Computed values

Calculations on Pca2_1 ZrO₂:(La,Si) with 6.25% La and 3.12% Si on the cation sublattice and 1.56% charge-compensating V_O on the O sublattice (zero stress, single Zr₂₉La₂SiO₆₃ SQS, homogeneous polarization switching via the tetragonal phase) with r2SCAN (remark: not checked against measurements) yield an E_reversed − E_initial (dopants fixed in place) of 30.4 meV per formula unit and a ½ΔP on switching, c-axis component of 38.1 μC/cm².